Simulation summary

Crystal & Space group & Method & Remark & Formation energy [eV per atom] \\
\hline
MoCo₃NiSi₇ & No. 25 & hybrid DFT (HSE06) & doubtful: it includes the strain energy of another functional's geometry & -0.27 \\
In₃P₂Sb & No. 139 & DFT-PBEsol & - & 0.05 \\
Co₂Ag₂CuRh & No. 12 & DFT (LDA) & doubtful: it includes the strain energy of another functional's geometry & 0.33 \\
SbAlPAs & No. 25 & DFT (r2SCAN) & - & -0.05 \\